PBEsol run on tetragonal Ni5Ga4Al(110) (P4/mmm, #123), 8.2 Å film finished: work function = 4.83 eV